Calculated properties

r²SCAN run on Mo1 Rh2 Ti3 (P4/mmm, #123), fixed Ti3MoCu2 cell finished: average nearest-neighbour interatomic distance = 2.659 Å, average Rh-site bond length (14 nearest neighbors) = 2.860 Å
r²SCAN run on Al4 Sr1 (I4/mmm, #139), fixed SrMg4 cell finished: average nearest-neighbour interatomic distance = 2.829 Å, average Al-site bond length (10 nearest neighbors) = 3.314 Å
r²SCAN run on Cd2 O1 Se1 (Pnma, #62), fixed Cd2OS cell finished: average nearest-neighbour interatomic distance = 2.260 Å, average Se-site bond length (5 nearest neighbors) = 2.712 Å
r²SCAN run on Al1 Hf1 Se1 (P4/nmm, #129), fixed HfGaSe cell finished: average nearest-neighbour interatomic distance = 2.689 Å, average Al-site bond length (4 nearest neighbors) = 2.585 Å
HSE06 run on Mg2Zn2SeTe3 (P-4m2), +1.5% shear strain between [100] and [001] finished: average nearest-neighbour interatomic distance = 2.653 Å, minimum first-shell distance around Te = 2.653 Å, largest Te–ligand distance in the first coordination shell = 2.775 Å
r²SCAN run on PtAg2Cu3 (P2/m), on the lattice of NiAg2Cu3 finished: average nearest-neighbour interatomic distance = 2.531 Å, average Pt-site bond length (12 nearest neighbors) = 2.676 Å
r2SCAN+D3(BJ) run on S2 Se4 Ti3 (P3m1, #156), +1% biaxial strain in (0001), no Poisson relaxation finished: average nearest-neighbour interatomic distance = 2.494 Å, minimum first-shell distance around Se = 2.543 Å, largest Se–ligand distance in the first coordination shell = 2.569 Å
PBEsol run on Ga1 H5 Sr1 (P21, #4), fixed BaGaH5 cell finished: average nearest-neighbour interatomic distance = 1.871 Å, average Sr-site bond length (11 nearest neighbors) = 2.707 Å
r²SCAN run on ordered Ba0.5Ca0.5FBr (P4mm, #99), fixed BaSrF2Br2 cell finished: average nearest-neighbour interatomic distance = 2.766 Å, average Ca-site bond length (4 nearest neighbors) = 2.449 Å
r²SCAN run on Cd1 Pb2 Sn1 Te4 (R3m, #160), ε = +2% along [0001], all other strain components zero finished: average nearest-neighbour interatomic distance = 3.116 Å, minimum first-shell distance around Pb = 3.175 Å, largest Pb–ligand distance in the first coordination shell = 3.388 Å
r²SCAN run on In2Al3As4Sb (Cm), on the lattice of In2Al3P4Sb finished: average nearest-neighbour interatomic distance = 2.446 Å, average As-site bond length (4 nearest neighbors) = 2.469 Å
r²SCAN run on N2 Nb1 Zr1 (Pmma, #51), fixed TaNbN2 cell finished: average nearest-neighbour interatomic distance = 2.208 Å, average Zr-site bond length (6 nearest neighbors) = 2.209 Å
r²SCAN run on Sr3In2SnGe (Imm2), on the lattice of Sr3Al2SnGe finished: average nearest-neighbour interatomic distance = 2.966 Å, average In-site bond length (3 nearest neighbors) = 2.699 Å
r²SCAN run on B2 Hf2 W1 (P4/mbm, #127), fixed Ta2WB2 cell finished: average nearest-neighbour interatomic distance = 2.205 Å, average Hf-site bond length (6 nearest neighbors) = 2.449 Å
r²SCAN run on Cu3 Ge2 Ir4 (P-3m1, #164), fixed Cu3Co4Ge2 cell finished: average nearest-neighbour interatomic distance = 2.379 Å, average Ir-site bond length (14 nearest neighbors) = 2.625 Å
r²SCAN run on Ba1 Mn1 O1 P2 Ti1 (Pmmm, #47), fixed BaTiMnAs2O cell finished: average nearest-neighbour interatomic distance = 2.446 Å, average P-site bond length (4 nearest neighbors) = 2.611 Å
r²SCAN run on Mo3 Pt1 (Pm-3n, #223), fixed Nb3Pt cell finished: average nearest-neighbour interatomic distance = 2.661 Å, average Mo-site bond length (14 nearest neighbors) = 3.003 Å
r2SCAN+D3(BJ) run on Hf1 S5 Se1 Ti2 (P3m1, #156), fixed HfZr2S5Se cell finished: average nearest-neighbour interatomic distance = 2.516 Å, average Ti-site bond length (6 nearest neighbors) = 2.510 Å
r²SCAN run on ordered TiCuIn0.5Ga0.5 (P-6m2, #187), fixed Ti2Pd2InGa cell finished: average nearest-neighbour interatomic distance = 2.630 Å, average Cu-site bond length (11 nearest neighbors) = 2.821 Å
r²SCAN run on Al1 Li2 Pd1 (F-43m, #216), fixed Li2AgAl cell finished: average nearest-neighbour interatomic distance = 2.716 Å, average Pd-site bond length (8 nearest neighbors) = 2.716 Å
r²SCAN run on HfPbGe2O8 (Pmmm), on the lattice of HfSnGe2O8 finished: average nearest-neighbour interatomic distance = 1.909 Å, average Pb-site bond length (6 nearest neighbors) = 2.095 Å
r²SCAN run on Al1 Mo1 Ni2 (P4/mmm, #123), shear strain of +4.5% between the [110] and [001] directions finished: average nearest-neighbour interatomic distance = 2.450 Å, minimum first-shell distance around Ni = 2.403 Å, largest Ni–ligand distance in the first coordination shell = 2.717 Å
r²SCAN run on Ag1 Al1 Au1 Y1 (F-43m, #216), fixed YAuAgIn cell finished: average nearest-neighbour interatomic distance = 3.006 Å, average Al-site bond length (8 nearest neighbors) = 3.006 Å
HSE06 run on Al1 Bi2 Cr1 O6 (R3, #146), fixed Bi2CrGaO6 cell finished: average nearest-neighbour interatomic distance = 1.994 Å, average Al-site bond length (6 nearest neighbors) = 1.953 Å